compound	symmetry	theory	mean interband ε2 from 800 to 2500 nm
GaAuAg2	P4/mmm	r2SCAN	26
Ag2Ru2La7	Cmmm	r2SCAN	35
Al2AgLa3	P4/mmm	r2SCAN	34
YNb2Ga2	I4/mmm	r2SCAN	20
Pt6Pd5Hf	P2/m	r2SCAN	56
Mo3N2	R-3m	r2SCAN	35
GaZrGe	Cmcm	r2SCAN	24
Pd2MnAl	P4/mmm	r2SCAN	27